rev-vdW-DF2 run on PbSiPAs [R3m] finished: average electron speed at the Fermi level = 10.04 10⁵ m/s
DFT (PBEsol) run on Ti2SeS [Imm2], -1.5% biaxial strain in the (100) plane finished: average electron speed at the Fermi level = 2.344 10⁵ m/s
DFT (PBEsol) run on SiGe [P63/mmc] (remark: doubtful) finished: average electron speed at the Fermi level = 10.97 10⁵ m/s
DFT-LDA run on SrPb3 [Pm-3m], (111) biaxial strain, ε = +3% (remark: doubtful) finished: average electron speed at the Fermi level = 5.433 10⁵ m/s
r2SCAN meta-GGA run on CuSn [P4/mmm] (remark: doubtful) finished: average electron speed at the Fermi level = 12.02 10⁵ m/s
r2SCAN meta-GGA run on AgNiPdSn [P3m1] finished: average electron speed at the Fermi level = 4.027 10⁵ m/s
DFT (PBEsol) run on TlGaBi2 [P3m1] (remark: doubtful) finished: average electron speed at the Fermi level = 3.267 10⁵ m/s
PBE+D3(BJ) run on Ga2SbBi [P4mm], at 6 GPa (remark: doubtful) finished: average electron speed at the Fermi level = 7.572 10⁵ m/s
DFT-LDA run on 1T-TiSe2, (0001) biaxial strain, ε = +2% finished: average electron speed at the Fermi level = 3.937 10⁵ m/s, elastic strain energy = 5.920 meV/atom, mean biaxial stress (tension positive) = 2.781 GPa
DFT (PBEsol) run on SnCdSe2 [P4/mmm], uniaxial strain ∥ [001]: +2.4% (remark: doubtful) finished: average electron speed at the Fermi level = 6.628 10⁵ m/s
PW91+SOC run on AuSn2 [Fm-3m], on the lattice of AuGa2 (remark: doubtful) finished: average electron speed at the Fermi level = 8.721 10⁵ m/s
DFT-LDA run on hcp Ni [P63/mmc], uniaxial strain ∥ [1-100]: -0.8% (remark: doubtful) finished: average electron speed at the Fermi level = 2.027 10⁵ m/s
r2SCAN meta-GGA run on InGaAsBi [P3m1], lattice parameters set to InGaAsSb values finished: average electron speed at the Fermi level = 3.633 10⁵ m/s
vdW-DF-C09 run on PdCuCoSn [P3m1] finished: average electron speed at the Fermi level = 1.575 10⁵ m/s
DFT (PBE) run on RuSi [Fm-3m] finished: average electron speed at the Fermi level = 3.661 10⁵ m/s
r2SCAN meta-GGA run on HfN [P63/mmc] (remark: doubtful) finished: average electron speed at the Fermi level = 4.987 10⁵ m/s